atomic F adsorbed on amorphous SiO2 with 4.1 Si-CH3 per nm², coverage 0.69 per nm², reacted: on 1 Si, CH3 came loose from the slab, and in the surface 1 Si-C bond opened / ωB97M-V//r2SCAN+rVV10 (remark: not checked against measurements; one small patch, and a learned potential made the glass; other products may be lower) / energy of reactive adsorption from the gas phase, negative for exothermic adsorption: -3.04 eV
HfI4(ads) on bare α-phase Al2O3(0001), coverage 0.73 per nm², reacted: split into HfI3 (on Al and O) and I (on Al), 1 Hf-I bond opened / rev-vdW-DF2//r2SCAN+rVV10 (remark: not checked against measurements; other products may be lower) / energy of reactive adsorption from the gas phase, negative for exothermic adsorption: -4.78 eV
H2S(ads) on clean Ta(110), coverage 0.81 per nm², reacted: split into S (on Ta) and 2 × H (on Ta), 2 S-H bonds opened / r2SCAN+rVV10 (remark: this method missed its lab check; other products may be lower) / energy of reactive adsorption from the gas phase, negative for exothermic adsorption: -6.14 eV
H2S molecule adsorbed on the bare (001) facet of W2N in the tetragonal β-Mo2N structure, coverage 0.68 per nm², reacted: split into S (on W) and 2 × H (on W), 2 S-H bonds opened / RPBE (remark: the same calculation in r2SCAN+rVV10 missed its lab check; the product may have another structure in this method; the clean slab may have lower forms; the surface is metastable, as it has a lower form; other products may be lower) / energy of reactive adsorption from the gas phase, negative for exothermic adsorption: -2.98 eV
butanal adsorbed on Si(100)-(2×1), with one H on each dimer atom, coverage 0.85 per nm², reacted: C4H9O (with H from the surface, on Si) / RPBE-D3//r2SCAN+rVV10 (remark: not checked against measurements; other products may be lower) / energy of reactive adsorption from the gas phase, negative for exothermic adsorption: -1.56 eV
WF6 adsorbed on bare AlN(10-10), coverage 1.08 per nm², reacted: split into WF4 (on Al and N) and 2 × F (on Al), 2 W-F bonds opened / r2SCAN+rVV10 (remark: not checked against measurements; other products may be lower) / energy of reactive adsorption from the gas phase, negative for exothermic adsorption: -6.84 eV
HfCl4 adsorbed on germanium (100)-(2×1) with one OH and one H on every dimer, the OH groups lined up on the same side of the row, coverage 0.78 per nm², reacted: split into HfOHCl3 (with OH from the surface, on O) and Cl (on Ge), 1 Hf-Cl bond opened / HSE06-D3//r2SCAN+rVV10 (remark: not checked against measurements; other products may be lower) / energy of reactive adsorption from the gas phase, negative for exothermic adsorption: -1.92 eV
dicobalt hexacarbonyl tert-butylacetylene adsorbed on bare monoclinic HfO2(-111), coverage 0.76 per nm², reacted: 3 of its O on 1 Hf, 1 of its Co on 1 O, rearranged, and in the adsorbate 1 Co-C bond opened and 1 C-C and 2 Co-C bonds formed / ωB97M-V//r2SCAN+rVV10 (remark: not checked against measurements; other products may be lower) / energy of reactive adsorption from the gas phase, negative for exothermic adsorption: -2.35 eV